First-principles data

compound; method; remark; result
glassy Fe63.8V11.2P15C10; DFT (r2SCAN); a learned potential made the glass; "harmonic vibrational heat capacity per unit mass at 500 K 0.502 J/(g K); harmonic vibrational heat capacity per unit mass at 600 K 0.510 J/(g K)"
41.7TiO2·39.3SiO2·19Nb2O5 glass; r2SCAN+rVV10; a learned potential made the glass; "harmonic vibrational heat capacity per unit mass at 100 K 0.233 J/(g K); harmonic vibrational heat capacity per unit mass at 150 K 0.358 J/(g K); harmonic vibrational heat capacity per unit mass at 200 K 0.458 J/(g K); harmonic vibrational heat capacity per unit mass at 250 K 0.536 J/(g K); harmonic vibrational heat capacity per unit mass at 300 K 0.598 J/(g K); harmonic vibrational heat capacity per unit mass at 400 K 0.684 J/(g K)"
Ge34Te40Se26 glass; r2SCAN+rVV10; a learned potential made the glass; "harmonic vibrational heat capacity per unit mass at 500 K 0.255 J/(g K); harmonic vibrational heat capacity per unit mass at 600 K 0.256 J/(g K)"
Ge31Te6Se63 glass; r2SCAN+rVV10; a learned potential made the glass; "harmonic vibrational heat capacity per unit mass at 100 K 0.210 J/(g K); harmonic vibrational heat capacity per unit mass at 150 K 0.254 J/(g K); harmonic vibrational heat capacity per unit mass at 200 K 0.275 J/(g K); harmonic vibrational heat capacity per unit mass at 250 K 0.287 J/(g K); harmonic vibrational heat capacity per unit mass at 300 K 0.294 J/(g K); harmonic vibrational heat capacity per unit mass at 400 K 0.302 J/(g K)"
88.9HfO2·11.1La2O3 glass; r2SCAN+rVV10; a learned potential made the glass; "harmonic vibrational heat capacity per unit mass at 500 K 0.325 J/(g K); harmonic vibrational heat capacity per unit mass at 600 K 0.335 J/(g K)"
65.2HfO2·8.7Y2O3·17.4ZrO2·8.7MgO glass; r2SCAN+rVV10; a learned potential made the glass; "harmonic vibrational heat capacity per unit mass at 500 K 0.380 J/(g K); harmonic vibrational heat capacity per unit mass at 600 K 0.392 J/(g K)"
B0.53Si0.47O0.694N0.694 glass; r2SCAN+rVV10; a learned potential made the glass; "harmonic vibrational heat capacity per unit mass at 500 K 1.09 J/(g K); harmonic vibrational heat capacity per unit mass at 600 K 1.18 J/(g K)"
Hf0.75Si0.25O0.8N0.8 glass; r2SCAN+rVV10; a learned potential made the glass; "harmonic vibrational heat capacity per unit mass at 100 K 0.117 J/(g K); harmonic vibrational heat capacity per unit mass at 150 K 0.171 J/(g K); harmonic vibrational heat capacity per unit mass at 200 K 0.215 J/(g K); harmonic vibrational heat capacity per unit mass at 250 K 0.251 J/(g K); harmonic vibrational heat capacity per unit mass at 300 K 0.278 J/(g K); harmonic vibrational heat capacity per unit mass at 400 K 0.316 J/(g K)"
72.6Al2O3·23TiO2·4.4Ta2O5 glass; r2SCAN+rVV10; a learned potential made the glass; "harmonic vibrational heat capacity per unit mass at 100 K 0.198 J/(g K); harmonic vibrational heat capacity per unit mass at 150 K 0.350 J/(g K); harmonic vibrational heat capacity per unit mass at 200 K 0.483 J/(g K); harmonic vibrational heat capacity per unit mass at 250 K 0.593 J/(g K); harmonic vibrational heat capacity per unit mass at 300 K 0.678 J/(g K); harmonic vibrational heat capacity per unit mass at 400 K 0.795 J/(g K)"
Si0.9B0.1O0.653N0.865 glass; r2SCAN+rVV10; a learned potential made the glass; "harmonic vibrational heat capacity per unit mass at 500 K 0.980 J/(g K); harmonic vibrational heat capacity per unit mass at 600 K 1.05 J/(g K)"
76.3ZnO·20.6WO3·3.1In2O3 glass; r2SCAN+rVV10; a learned potential made the glass; "harmonic vibrational heat capacity per unit mass at 500 K 0.474 J/(g K); harmonic vibrational heat capacity per unit mass at 600 K 0.489 J/(g K)"
amorphous Zr50N35Ta10B5; DFT (r2SCAN); "a learned potential made the glass; some cells are partly ordered"; "harmonic vibrational heat capacity per unit mass at 500 K 0.335 J/(g K); harmonic vibrational heat capacity per unit mass at 600 K 0.342 J/(g K)"
36.1La2O3·54.4ZrO2·9.5GeO2 glass; r2SCAN+rVV10; a learned potential made the glass; "harmonic vibrational heat capacity per unit mass at 100 K 0.176 J/(g K); harmonic vibrational heat capacity per unit mass at 150 K 0.256 J/(g K); harmonic vibrational heat capacity per unit mass at 200 K 0.315 J/(g K); harmonic vibrational heat capacity per unit mass at 250 K 0.355 J/(g K); harmonic vibrational heat capacity per unit mass at 300 K 0.383 J/(g K); harmonic vibrational heat capacity per unit mass at 400 K 0.418 J/(g K)"
glassy Co70Hf18Al12; DFT (r2SCAN); a learned potential made the glass; "harmonic vibrational heat capacity per unit mass at 100 K 0.189 J/(g K); harmonic vibrational heat capacity per unit mass at 150 K 0.247 J/(g K); harmonic vibrational heat capacity per unit mass at 200 K 0.276 J/(g K); harmonic vibrational heat capacity per unit mass at 250 K 0.292 J/(g K); harmonic vibrational heat capacity per unit mass at 300 K 0.301 J/(g K); harmonic vibrational heat capacity per unit mass at 400 K 0.312 J/(g K)"
an amorphous solid of 50.0% SiO2, 50.0% Na2O by moles; r2SCAN+rVV10; "a learned potential made the glass; the cells have voids"; "harmonic vibrational heat capacity per unit mass at 100 K 0.417 J/(g K); harmonic vibrational heat capacity per unit mass at 150 K 0.599 J/(g K); harmonic vibrational heat capacity per unit mass at 200 K 0.727 J/(g K); harmonic vibrational heat capacity per unit mass at 250 K 0.822 J/(g K); harmonic vibrational heat capacity per unit mass at 300 K 0.895 J/(g K); harmonic vibrational heat capacity per unit mass at 400 K 0.997 J/(g K)"
60.2Ta2O5·25Al2O3·14.8TiO2 glass; r2SCAN+rVV10; a learned potential made the glass; "harmonic vibrational heat capacity per unit mass at 100 K 0.139 J/(g K); harmonic vibrational heat capacity per unit mass at 150 K 0.210 J/(g K); harmonic vibrational heat capacity per unit mass at 200 K 0.267 J/(g K); harmonic vibrational heat capacity per unit mass at 250 K 0.312 J/(g K); harmonic vibrational heat capacity per unit mass at 300 K 0.346 J/(g K); harmonic vibrational heat capacity per unit mass at 400 K 0.392 J/(g K)"
Si15B22N31H32 glass (density 2.492 g/cm³); r2SCAN+rVV10; a learned potential made the glass; "harmonic vibrational heat capacity per unit mass at 500 K 1.37 J/(g K); harmonic vibrational heat capacity per unit mass at 600 K 1.53 J/(g K)"
42.9Al2O3·47.1MgO·10SiO2 glass; r2SCAN+rVV10; a learned potential made the glass; "harmonic vibrational heat capacity per unit mass at 500 K 1.03 J/(g K); harmonic vibrational heat capacity per unit mass at 600 K 1.09 J/(g K)"
Ge17Sb11Te72 glass; r2SCAN+rVV10; a learned potential made the glass; "harmonic vibrational heat capacity per unit mass at 500 K 0.210 J/(g K); harmonic vibrational heat capacity per unit mass at 600 K 0.211 J/(g K)"
Si0.95Al0.05O0.208N1.178 glass; r2SCAN+rVV10; a learned potential made the glass; "harmonic vibrational heat capacity per unit mass at 100 K 0.166 J/(g K); harmonic vibrational heat capacity per unit mass at 150 K 0.318 J/(g K); harmonic vibrational heat capacity per unit mass at 200 K 0.460 J/(g K); harmonic vibrational heat capacity per unit mass at 250 K 0.585 J/(g K); harmonic vibrational heat capacity per unit mass at 300 K 0.691 J/(g K); harmonic vibrational heat capacity per unit mass at 400 K 0.851 J/(g K)"
36.1La2O3·44.9TiO2·19SiO2 glass; r2SCAN+rVV10; a learned potential made the glass; "harmonic vibrational heat capacity per unit mass at 100 K 0.193 J/(g K); harmonic vibrational heat capacity per unit mass at 150 K 0.280 J/(g K); harmonic vibrational heat capacity per unit mass at 200 K 0.345 J/(g K); harmonic vibrational heat capacity per unit mass at 250 K 0.393 J/(g K); harmonic vibrational heat capacity per unit mass at 300 K 0.428 J/(g K); harmonic vibrational heat capacity per unit mass at 400 K 0.474 J/(g K)"
Ge22Si14Te12Se52 glass; r2SCAN+rVV10; a learned potential made the glass; "harmonic vibrational heat capacity per unit mass at 100 K 0.212 J/(g K); harmonic vibrational heat capacity per unit mass at 150 K 0.255 J/(g K); harmonic vibrational heat capacity per unit mass at 200 K 0.279 J/(g K); harmonic vibrational heat capacity per unit mass at 250 K 0.294 J/(g K); harmonic vibrational heat capacity per unit mass at 300 K 0.303 J/(g K); harmonic vibrational heat capacity per unit mass at 400 K 0.313 J/(g K)"
glassy Ni55Hf25Zr20; DFT (r2SCAN); a learned potential made the glass; "harmonic vibrational heat capacity per unit mass at 500 K 0.257 J/(g K); harmonic vibrational heat capacity per unit mass at 600 K 0.259 J/(g K)"
Al0.55Hf0.24Si0.21O1.089N0.424 glass; r2SCAN+rVV10; a learned potential made the glass; "harmonic vibrational heat capacity per unit mass at 500 K 0.601 J/(g K); harmonic vibrational heat capacity per unit mass at 600 K 0.633 J/(g K)"
Ge5Te55Se40 glass; r2SCAN+rVV10; a learned potential made the glass; "harmonic vibrational heat capacity per unit mass at 500 K 0.234 J/(g K); harmonic vibrational heat capacity per unit mass at 600 K 0.235 J/(g K)"
43.6BaO·21.2Al2O3·35.2HfO2 glass; r2SCAN+rVV10; a learned potential made the glass; "harmonic vibrational heat capacity per unit mass at 100 K 0.162 J/(g K); harmonic vibrational heat capacity per unit mass at 150 K 0.228 J/(g K); harmonic vibrational heat capacity per unit mass at 200 K 0.279 J/(g K); harmonic vibrational heat capacity per unit mass at 250 K 0.318 J/(g K); harmonic vibrational heat capacity per unit mass at 300 K 0.347 J/(g K); harmonic vibrational heat capacity per unit mass at 400 K 0.385 J/(g K)"
94HfO2·6TiO2 glass; r2SCAN+rVV10; a learned potential made the glass; "harmonic vibrational heat capacity per unit mass at 100 K 0.118 J/(g K); harmonic vibrational heat capacity per unit mass at 150 K 0.175 J/(g K); harmonic vibrational heat capacity per unit mass at 200 K 0.220 J/(g K); harmonic vibrational heat capacity per unit mass at 250 K 0.254 J/(g K); harmonic vibrational heat capacity per unit mass at 300 K 0.279 J/(g K); harmonic vibrational heat capacity per unit mass at 400 K 0.311 J/(g K)"
Ge48Si12Se40 glass; r2SCAN+rVV10; a learned potential made the glass; "harmonic vibrational heat capacity per unit mass at 500 K 0.347 J/(g K); harmonic vibrational heat capacity per unit mass at 600 K 0.350 J/(g K)"
amorphous Al67Si27Zr6 oxide; r2SCAN+rVV10; a learned potential made the glass; "harmonic vibrational heat capacity per unit mass at 500 K 0.945 J/(g K); harmonic vibrational heat capacity per unit mass at 600 K 0.998 J/(g K)"
Y0.38Al0.34Hf0.28O0.753N0.591 glass; r2SCAN+rVV10; a learned potential made the glass; "harmonic vibrational heat capacity per unit mass at 100 K 0.151 J/(g K); harmonic vibrational heat capacity per unit mass at 150 K 0.231 J/(g K); harmonic vibrational heat capacity per unit mass at 200 K 0.295 J/(g K); harmonic vibrational heat capacity per unit mass at 250 K 0.344 J/(g K); harmonic vibrational heat capacity per unit mass at 300 K 0.381 J/(g K); harmonic vibrational heat capacity per unit mass at 400 K 0.428 J/(g K)"
amorphous Hf51Zr40Sr9 oxide; r2SCAN+rVV10; a learned potential made the glass; "harmonic vibrational heat capacity per unit mass at 100 K 0.139 J/(g K); harmonic vibrational heat capacity per unit mass at 150 K 0.210 J/(g K); harmonic vibrational heat capacity per unit mass at 200 K 0.265 J/(g K); harmonic vibrational heat capacity per unit mass at 250 K 0.306 J/(g K); harmonic vibrational heat capacity per unit mass at 300 K 0.335 J/(g K); harmonic vibrational heat capacity per unit mass at 400 K 0.372 J/(g K)"
glassy Fe54Co23P23; DFT (r2SCAN); a learned potential made the glass; "harmonic vibrational heat capacity per unit mass at 100 K 0.247 J/(g K); harmonic vibrational heat capacity per unit mass at 150 K 0.341 J/(g K); harmonic vibrational heat capacity per unit mass at 200 K 0.393 J/(g K); harmonic vibrational heat capacity per unit mass at 250 K 0.424 J/(g K); harmonic vibrational heat capacity per unit mass at 300 K 0.442 J/(g K); harmonic vibrational heat capacity per unit mass at 400 K 0.462 J/(g K)"